Simulation summary

- freestanding (112)-oriented tetragonal Hf0.5Zr0.5O2 (P42/nmc) thin film with a thickness of 16 cation layers, Miller indices referred to a 3.6 × 3.6 × 5.2 Å cell, alternating Hf and Zr planes, clean surface: r²SCAN+rVV10 (remark: not checked against measurements; it may have no barrier to the lower form; only metastable) surface stress along the cell's 5.06 Å edge (positive if tensile) -3.00 N/m, surface stress perpendicular to the cell's 5.06 Å edge (positive if tensile) 4.65 N/m, magnitude of the shear surface stress along the cell's 5.06 Å edge 0.03 N/m
- isolated slab with 8 metal-atom layers built from bulk ferroelectric Pca21 ZrO2 in the (101) orientation, polarization along the c axis, (1×2) surface cell, 1 O²⁻ added to the positive side and 1 removed from the negative side per 74 Å²: r²SCAN+rVV10 (remark: not checked against measurements) surface stress along the cell's 5.06 Å edge (positive if tensile) -1.17 N/m, surface stress perpendicular to the cell's 5.06 Å edge (positive if tensile) 3.94 N/m, magnitude of the shear surface stress along the cell's 5.06 Å edge 0.60 N/m